Calculated properties

Crystal & Space group & Method & Remark & net magnetic moment μ [μB per atom] \\
\hline
Zr$_2$B$_2$S & #166 & PBEsol & - & 0.0 \\
BaSb$_2$Se$_2$S$_2$ & #2 & r²SCAN & - & 0.0 \\
BaGe2F & P4/nmm & PBEsol & - & 0.0 \\
Pt4Si & P4/nmm & r²SCAN & - & 0.0 \\
TlScOF$_2$ & #123 & r²SCAN & - & 0.0 \\
Cu$_2$CoRhO$_4$ & #166 & r²SCAN & - & 0.0 \\
LiAlP2S6 & P-31c & r²SCAN+rVV10 & - & 0.0 \\
Sr$_2$TaReO$_6$ & #225 & r²SCAN & - & 0.2 \\
I-Cu$_2$WS$_4$ & - & r²SCAN+rVV10 & - & 0.0 \\
HfGeO$_4$ & #88 & r²SCAN & - & 0.0 \\
Ba$_3$Ge$_2$C$_6$H$_3$ & #187 & r²SCAN & - & 0.0 \\
KBiO$_2$ & #15 & HSE06 & - & 0.0 \\
Hf2CoCuSn2 & P-42c & r²SCAN & - & 0.0 \\
Rb$_2$AgBi & #63 & r²SCAN+rVV10 & - & 0.0 \\
PbInSeBr & #160 & r²SCAN & - & 0.0 \\
Al2TeS4 & C2/m & r²SCAN+rVV10 & - & 0.0 \\
TaTc$_3$C & #221 & r²SCAN & - & 0.0 \\
Ga2O3 & P63/mmc & r²SCAN & - & 0.0 \\
ErSc$_3$O$_6$ & #24 & r²SCAN & 4f moments left out & 0.0 \\
Ta$_2$SbS$_4$ & #164 & r²SCAN+rVV10 & - & 0.0 \\
Cs3NaSe2 & Cmcm & r²SCAN & - & 0.0 \\
HfTaPb$_5$Te & #129 & r²SCAN+rVV10 & - & 0.0 \\
LuZnIn$_2$ & #123 & PBEsol & - & 0.0 \\
Ti$_2$Nb$_2$CuGe & #22 & r²SCAN & - & 0.0 \\